First-principles data

(SiO2)0.81(CaO)0.19 glass
functional: r2SCAN+rVV10
remark: a learned potential made the glass; the cells have voids
harmonic c_V at 500 K: 0.944 J/g·K
harmonic c_V at 600 K: 1.00 J/g·K

(Ta2O5)0.724(WO3)0.276 glass
functional: r2SCAN+rVV10
remark: a learned potential made the glass
harmonic c_V at 500 K: 0.351 J/g·K
harmonic c_V at 600 K: 0.364 J/g·K

amorphous Zr46Hf24Ti16Lu14 oxide
functional: r2SCAN+rVV10
remark: a learned potential made the glass
harmonic c_V at 500 K: 0.443 J/g·K
harmonic c_V at 600 K: 0.458 J/g·K

amorphous Zn54Ge30Sn16 oxide
functional: r2SCAN+rVV10
remark: a learned potential made the glass
harmonic c_V at 100 K: 0.210 J/g·K
harmonic c_V at 150 K: 0.303 J/g·K
harmonic c_V at 200 K: 0.374 J/g·K
harmonic c_V at 250 K: 0.427 J/g·K
harmonic c_V at 300 K: 0.467 J/g·K
harmonic c_V at 400 K: 0.519 J/g·K

20Li2O·80GeO2 glass
functional: r2SCAN+rVV10
remark: a learned potential made the glass
harmonic c_V at 500 K: 0.720 J/g·K
harmonic c_V at 600 K: 0.750 J/g·K

amorphous Zn58Sn30Ga12 oxide
functional: r2SCAN+rVV10
remark: a learned potential made the glass
harmonic c_V at 100 K: 0.201 J/g·K
harmonic c_V at 150 K: 0.289 J/g·K
harmonic c_V at 200 K: 0.357 J/g·K
harmonic c_V at 250 K: 0.407 J/g·K
harmonic c_V at 300 K: 0.443 J/g·K
harmonic c_V at 400 K: 0.488 J/g·K

non-crystalline Fe48Co22Si19P11 (at.%)
functional: r2SCAN
remark: a learned potential made the glass
harmonic c_V at 500 K: 0.494 J/g·K
harmonic c_V at 600 K: 0.500 J/g·K

amorphous Ni60Nb31Mo9
functional: r2SCAN
remark: a learned potential made the glass
harmonic c_V at 500 K: 0.335 J/g·K
harmonic c_V at 600 K: 0.337 J/g·K

ZrO2–HfO2 glass (91 mol% ZrO2, 9 mol% HfO2)
functional: r2SCAN+rVV10
remark: a learned potential made the glass
harmonic c_V at 100 K: 0.165 J/g·K
harmonic c_V at 150 K: 0.262 J/g·K
harmonic c_V at 200 K: 0.338 J/g·K
harmonic c_V at 250 K: 0.393 J/g·K
harmonic c_V at 300 K: 0.433 J/g·K
harmonic c_V at 400 K: 0.483 J/g·K

melt-quenched amorphous Ga0.29In0.29Sn0.29Zn0.13Ox
functional: r2SCAN+rVV10
remark: a learned potential made the glass
harmonic c_V at 100 K: 0.176 J/g·K
harmonic c_V at 150 K: 0.259 J/g·K
harmonic c_V at 200 K: 0.323 J/g·K
harmonic c_V at 250 K: 0.371 J/g·K
harmonic c_V at 300 K: 0.406 J/g·K
harmonic c_V at 400 K: 0.450 J/g·K

Si22B42N36 glass (at.%, mass density 2.821 g cm⁻³)
functional: r2SCAN+rVV10
remark: a learned potential made the glass
harmonic c_V at 100 K: 0.181 J/g·K
harmonic c_V at 150 K: 0.356 J/g·K
harmonic c_V at 200 K: 0.527 J/g·K
harmonic c_V at 250 K: 0.681 J/g·K
harmonic c_V at 300 K: 0.814 J/g·K
harmonic c_V at 400 K: 1.02 J/g·K

non-crystalline Fe61Co19Zr14B6 (at.%)
functional: r2SCAN
remark: a learned potential made the glass
harmonic c_V at 100 K: 0.234 J/g·K
harmonic c_V at 150 K: 0.311 J/g·K
harmonic c_V at 200 K: 0.351 J/g·K
harmonic c_V at 250 K: 0.374 J/g·K
harmonic c_V at 300 K: 0.388 J/g·K
harmonic c_V at 400 K: 0.403 J/g·K

amorphous Ge22In17Te61
functional: r2SCAN+rVV10
remark: a learned potential made the glass
harmonic c_V at 500 K: 0.218 J/g·K
harmonic c_V at 600 K: 0.219 J/g·K

In17As26Se57 glass (at.%)
functional: r2SCAN+rVV10
remark: a learned potential made the glass
harmonic c_V at 500 K: 0.292 J/g·K
harmonic c_V at 600 K: 0.294 J/g·K

non-crystalline Co61Cr26Zr13 (at.%)
functional: r2SCAN
remark: a learned potential made the glass
harmonic c_V at 100 K: 0.237 J/g·K
harmonic c_V at 150 K: 0.311 J/g·K
harmonic c_V at 200 K: 0.348 J/g·K
harmonic c_V at 250 K: 0.367 J/g·K
harmonic c_V at 300 K: 0.378 J/g·K
harmonic c_V at 400 K: 0.390 J/g·K

(ZrO2)0.528(Ta2O5)0.227(HfO2)0.16(SiO2)0.086 glass
functional: r2SCAN+rVV10
remark: a learned potential made the glass
harmonic c_V at 500 K: 0.419 J/g·K
harmonic c_V at 600 K: 0.435 J/g·K

(SiO2)0.387(SrO)0.265(TiO2)0.243(Al2O3)0.105 glass
functional: r2SCAN+rVV10
remark: a learned potential made the glass
harmonic c_V at 100 K: 0.250 J/g·K
harmonic c_V at 150 K: 0.373 J/g·K
harmonic c_V at 200 K: 0.472 J/g·K
harmonic c_V at 250 K: 0.551 J/g·K
harmonic c_V at 300 K: 0.614 J/g·K
harmonic c_V at 400 K: 0.704 J/g·K

(SiO2)0.624(La2O3)0.176(HfO2)0.2 glass
functional: r2SCAN+rVV10
remark: a learned potential made the glass
harmonic c_V at 100 K: 0.179 J/g·K
harmonic c_V at 150 K: 0.262 J/g·K
harmonic c_V at 200 K: 0.326 J/g·K
harmonic c_V at 250 K: 0.377 J/g·K
harmonic c_V at 300 K: 0.418 J/g·K
harmonic c_V at 400 K: 0.477 J/g·K

Si19C53O9H19 glass (at.%, mass density 2.348 g cm⁻³)
functional: r2SCAN+rVV10
remark: a learned potential made the glass
harmonic c_V at 500 K: 1.21 J/g·K
harmonic c_V at 600 K: 1.33 J/g·K

Si76H24 glass (mass density 2.240 g cm⁻³)
functional: r2SCAN+rVV10
remark: a learned potential made the glass
harmonic c_V at 100 K: 0.308 J/g·K
harmonic c_V at 150 K: 0.478 J/g·K
harmonic c_V at 200 K: 0.618 J/g·K
harmonic c_V at 250 K: 0.723 J/g·K
harmonic c_V at 300 K: 0.799 J/g·K
harmonic c_V at 400 K: 0.897 J/g·K

Hf0.6Sc0.3Al0.1O1.075N0.483 glass
functional: r2SCAN+rVV10
remark: a learned potential made the glass
harmonic c_V at 100 K: 0.130 J/g·K
harmonic c_V at 150 K: 0.198 J/g·K
harmonic c_V at 200 K: 0.252 J/g·K
harmonic c_V at 250 K: 0.293 J/g·K
harmonic c_V at 300 K: 0.323 J/g·K
harmonic c_V at 400 K: 0.362 J/g·K

(HfO2)0.76(TiO2)0.24 glass
functional: r2SCAN+rVV10
remark: a learned potential made the glass
harmonic c_V at 100 K: 0.127 J/g·K
harmonic c_V at 150 K: 0.193 J/g·K
harmonic c_V at 200 K: 0.245 J/g·K
harmonic c_V at 250 K: 0.284 J/g·K
harmonic c_V at 300 K: 0.313 J/g·K
harmonic c_V at 400 K: 0.350 J/g·K

Hf0.62Y0.38O0.886N0.616 glass
functional: r2SCAN+rVV10
remark: a learned potential made the glass
harmonic c_V at 100 K: 0.129 J/g·K
harmonic c_V at 150 K: 0.188 J/g·K
harmonic c_V at 200 K: 0.232 J/g·K
harmonic c_V at 250 K: 0.265 J/g·K
harmonic c_V at 300 K: 0.289 J/g·K
harmonic c_V at 400 K: 0.319 J/g·K

Ni50Ti28N22 glass (at.%)
functional: r2SCAN
remark: a learned potential made the glass; the alloy has partly unmixed; some cells are partly ordered
harmonic c_V at 100 K: 0.235 J/g·K
harmonic c_V at 150 K: 0.334 J/g·K
harmonic c_V at 200 K: 0.396 J/g·K
harmonic c_V at 250 K: 0.436 J/g·K
harmonic c_V at 300 K: 0.462 J/g·K
harmonic c_V at 400 K: 0.494 J/g·K